DFT results

Crystal & System & Theory & Remark & Result \\
\hline
free pair of neutral ruthenium and rhenium atoms & lowest state found, impact parameter b = 0, vs. E$_{cm}$ & scalar-relativistic LDA & not checked against measurements & turning-point distance for a collision energy of 300 eV 0.943 Å; turning-point distance for a collision energy of 1000 eV 0.720 Å; turning-point distance for a collision energy of 3000 eV 0.530 Å \\
free pair of neutral xenon and osmium atoms & lowest state found, impact parameter b = 0, vs. E$_{cm}$ & scalar-relativistic CCSD(T) & not checked against measurements & turning-point distance for a collision energy of 300 eV 1.024 Å; turning-point distance for a collision energy of 1000 eV 0.765 Å; turning-point distance for a collision energy of 3000 eV 0.563 Å \\
free pair of neutral zirconium and mercury atoms & lowest state found, impact parameter b = 0, vs. E$_{cm}$ & scalar-relativistic LDA & not checked against measurements & turning-point distance for a collision energy of 1 eV 2.174 Å; turning-point distance for a collision energy of 3 eV 2.023 Å; turning-point distance for a collision energy of 10 eV 1.778 Å; turning-point distance for a collision energy of 30 eV 1.515 Å; turning-point distance for a collision energy of 100 eV 1.221 Å; turning-point distance for a collision energy of 300 eV 0.973 Å \\
free pair of neutral titanium and zirconium atoms & lowest state found, impact parameter b = 0, vs. E$_{cm}$ & scalar-relativistic Hartree-Fock & not checked against measurements & turning-point distance for a collision energy of 10 eV 1.598 Å; turning-point distance for a collision energy of 30 eV 1.328 Å; turning-point distance for a collision energy of 100 eV 1.047 Å; turning-point distance for a collision energy of 300 eV 0.811 Å; turning-point distance for a collision energy of 1000 eV 0.575 Å; turning-point distance for a collision energy of 3000 eV 0.3941 Å \\
free pair of neutral manganese and strontium atoms & lowest state found, impact parameter b = 0, vs. E$_{cm}$ & scalar-relativistic r2SCAN & not checked against measurements & turning-point distance for a collision energy of 1000 eV 0.578 Å; turning-point distance for a collision energy of 3000 eV 0.3994 Å \\
free pair of neutral molybdenum and tungsten atoms & lowest state found, impact parameter b = 0, vs. E$_{cm}$ & scalar-relativistic PBE0 & not checked against measurements & turning-point distance for a collision energy of 300 eV 0.936 Å; turning-point distance for a collision energy of 1000 eV 0.710 Å; turning-point distance for a collision energy of 3000 eV 0.523 Å \\
free pair of neutral rhodium and lead atoms & lowest state found, impact parameter b = 0, vs. E$_{cm}$ & scalar-relativistic ωB97M-V & not checked against measurements; lacks spin-orbit coupling, which matters here & turning-point distance for a collision energy of 1 eV 1.979 Å; turning-point distance for a collision energy of 3 eV 1.897 Å; turning-point distance for a collision energy of 10 eV 1.736 Å; turning-point distance for a collision energy of 30 eV 1.531 Å; turning-point distance for a collision energy of 100 eV 1.263 Å; turning-point distance for a collision energy of 300 eV 1.006 Å \\
free pair of neutral hydrogen and lanthanum atoms & lowest state found, impact parameter b = 0, vs. E$_{cm}$ & scalar-relativistic MP2 & not checked against measurements & turning-point distance for a collision energy of 1 eV 1.344 Å; turning-point distance for a collision energy of 3 eV 1.245 Å; turning-point distance for a collision energy of 10 eV 1.051 Å; turning-point distance for a collision energy of 30 eV 0.827 Å; turning-point distance for a collision energy of 100 eV 0.576 Å; turning-point distance for a collision energy of 300 eV 0.3734 Å \\
free pair of neutral gallium and hafnium atoms & lowest state found, impact parameter b = 0, vs. E$_{cm}$ & scalar-relativistic r2SCAN & not checked against measurements & turning-point distance for a collision energy of 300 eV 0.876 Å; turning-point distance for a collision energy of 1000 eV 0.656 Å; turning-point distance for a collision energy of 3000 eV 0.4809 Å \\
free pair of neutral cesium and hafnium atoms & lowest state found, impact parameter b = 0, vs. E$_{cm}$ & scalar-relativistic r2SCAN & not checked against measurements; lacks spin-orbit coupling, which matters here & turning-point distance for a collision energy of 1 eV 2.424 Å; turning-point distance for a collision energy of 3 eV 2.200 Å; turning-point distance for a collision energy of 10 eV 1.901 Å; turning-point distance for a collision energy of 30 eV 1.610 Å; turning-point distance for a collision energy of 100 eV 1.285 Å \\
free pair of neutral niobium and ruthenium atoms & lowest state found, impact parameter b = 0, vs. E$_{cm}$ & scalar-relativistic Hartree-Fock & not checked against measurements & turning-point distance for a collision energy of 3 eV 1.800 Å; turning-point distance for a collision energy of 10 eV 1.555 Å; turning-point distance for a collision energy of 30 eV 1.350 Å; turning-point distance for a collision energy of 100 eV 1.117 Å; turning-point distance for a collision energy of 300 eV 0.905 Å; turning-point distance for a collision energy of 1000 eV 0.676 Å \\
free pair of neutral neon and silicon atoms & lowest state found, impact parameter b = 0, vs. E$_{cm}$ & scalar-relativistic Hartree-Fock & not checked against measurements & turning-point distance for a collision energy of 1 eV 1.939 Å; turning-point distance for a collision energy of 3 eV 1.568 Å; turning-point distance for a collision energy of 10 eV 1.241 Å; turning-point distance for a collision energy of 30 eV 1.003 Å; turning-point distance for a collision energy of 100 eV 0.774 Å; turning-point distance for a collision energy of 300 eV 0.559 Å \\